DFT results

crystal, system, theory, remark, "Si 2p3/2 core ionization energy (relative to the vacuum level of the surface with no adsorbate, calibrated using one experimental peak) [eV]", XPS chemical shift of Si 2p3/2 from the substrate component [eV]
clean (100) surface of silicon with p(2×2) ordering of buckled dimers, "surface Si atom (bonded to 3 Si, and to O of the adsorbate; 0.4 Å below the adsorbate-free surface's top heavy atom) beside intact adsorbed CF3COOH, adsorption density 0.85 nm⁻²", HSE06 ΔSCF on r²SCAN+rVV10 geometries, "at best metastable, as a reacted form is lower", 104.83, 0.54